Computed values

[detailed balance with unit sticking on rev-vdW-DF2] adsorbed CH3CHCH2 on Ni(111) (remark: this method missed its lab check on binding energies): desorption rate constant at 200 °C, log10(k/s⁻¹) = 5.8, desorption rate constant at 300 °C, log10(k/s⁻¹) = 7.8, desorption rate constant at 400 °C, log10(k/s⁻¹) = 9.1
[PBE0-D4//rev-vdW-DF2] solid Fe(C5H4SiMe3)2 (C5H4SiMe3 has SMILES C[Si](C)(C)c1cc[cH-]c1), molecular crystal, space group P21/c, 2 formula units per primitive cell (remark: the same calculation in rev-vdW-DF2 missed its lab check on differences between like compounds): ΔE_sub (static, no vibrations) = 101.2 kJ/mol, molar enthalpy of sublimation at T = 298 K, taken as the electronic sublimation energy minus 2RT = 96.3 kJ/mol, dispersion component (D4) of the static energy of sublimation = 126.0 kJ/mol
[r2SCAN] orthorhombic TiSi (titanium monosilicide) in Pnma, free-standing [001] nanowire (d = 0.82 nm), Ti9Si9 per period, 18 atoms in total (remark: not checked against measurements; magnetic here, unlike the bulk, perhaps spuriously): E − E_bulk per atom at 0 K = 0.890 eV per atom, effective surface energy γ_eff at 0 K (excess energy per nominal area) = 1.99 J/m^2
[ωB97M-V/SMD//B3LYP-D4 with no outer waters] dication [Fe(C2H4NO2)(H2O)4]²⁺ in water, octahedral, sextet, ligand bound by 1 O on N and 1 carbonyl O, protonated at amide N; ligand, in any protonation state: acetohydroxamate: intrinsic atomic orbital partial charge on iron = 1.81 e, intrinsic atomic orbital charge on the acetohydroxamate ligand = -0.30 e, mean IAO charge of the aqua ligands = 0.12 e, q_IAO(most positive H) = 0.449 e, spin population on Fe = 4.20
[r2SCAN] antiphase boundary on (0 1 1) with displacement vector 1/2[1 0 0] in fluorite PtAl2 (remark: not checked against measurements): antiphase boundary energy γ_APB = 0.459 J/m^2
[r2SCAN] oxygen interstitial (O_i) in amorphous In-Ga oxide with In:Ga = 1:2, at a site where it rests at charge 0 as a peroxide ion, with O bonded to Ga at 2.01 Å, Ga at 2.10 Å, In at 2.45 Å, and O bonded to Ga at 1.94 Å, In at 2.33 Å, Fermi level at the conduction band minimum, against ½O2 (remark: a learned potential made the glass; not checked against measurements, and a related check on crystals missed; a single hole may be bound too weakly; one site in one model): E_form, charge state -1 = 0.04 eV
[DD-PBE0 on HSE06 geometries] 4H-carborundum in P63mc, magnesium–vacancy complex (Mg_Si–V_Si), 4H polytype, charge +1, spin 3/2, on the quasi-cubic site of Si and the quasi-cubic site of Si, about C1 symmetry, nucleus: Si with 4 C at 1.86 to 1.88 Å, 1.86 Å from the atom with the most spin (remark: a state with opposed spins is lower; the ground state is unsure; the isotropic part lacks core polarization): Si-29 contact hyperfine constant = 9.45 MHz, anisotropic ²⁹Si hyperfine constant b (A∥ = a + 2b) = 0.44 MHz
[harmonic transition-state theory on optB88-vdW//rev-vdW-DF2] CH3CH(CH3)NCHCHNC(CH3)CH3* → CH3CH(CH3)NCHCHNC(CH2)CH3* + H* on Ni/Si-terminated NiSi(111) (remark: the same calculation in rev-vdW-DF2 missed its lab check on barriers; the surface itself rearranges): lg(k_fwd/s⁻¹) at 200 °C = 5.7, lg(k_fwd/s⁻¹) at 300 °C = 7.0, lg(k_fwd/s⁻¹) at 400 °C = 7.9
[r²SCAN with spin–orbit coupling + Boltzmann transport with a constant relaxation time] eta-AuSn4 in Ccce, DFT-r2SCAN optimised structure, c0 < a0 < b0 (remark: the same calculation in r2SCAN missed its lab check on Hall coefficients for a constant mean free path): ordinary Hall coefficient R0 at 295 K in a weak field parallel to a (negative for electron-like carriers) = 2.19 ×10⁻¹⁰ m³/C, low-field Hall coefficient R0 for H ∥ b at T = 295 K = -3.31 ×10⁻¹⁰ m³/C, ordinary part of the weak-field Hall coefficient at 295 K for H//c (RH < 0 if electron-like) = -0.691 ×10⁻¹⁰ m³/C, orientation-averaged normal Hall coefficient at 295 K (low field, negative for n-type conduction) = -0.606 ×10⁻¹⁰ m³/C
[PBE0-D3(BJ)//ωB97X-D3(BJ)] the gas-phase dissociation WF5(NH2) → WF5 + NH2 (remark: not checked against measurements): BDE at 0 K = 3.32 eV
[ωB97M-V/SMD//B3LYP-D4] the third transition state in the aqueous cleavage of the W-O bond of WO2(OH)-OWO2OH (a cluster model of WO3) by HF2⁻ with NH4⁺, 3 further explicit waters, etchant at 1 mol/L, its parts already together, a path on which the metal first binds the new group; at this point: W-O breaks: intrinsic atomic orbital (IAO) charge on the W center = 2.19 e, partial charge on the leaving oxygen from intrinsic atomic orbital analysis = -0.82 e
[RPBE] interstitial F at the coincidence interface of C54 TiSi2(001) with Ta-terminated WC-type TaN(0001), one solute atom per 1.38 nm², matched at 7:19 surface cells, rotated by 4.2°, TaN strained by -1.2% and -1.8%, with a the shortest axis and c the longest (remark: the same calculation in r2SCAN missed its lab check; an idealized interface, with no sites tried inside the TaN; the conductor would break within itself first): Rice-Wang change in cleavage work per impurity atom (negative when embrittling), impurity left on the TaN side of the cleaved interface = -2.15 eV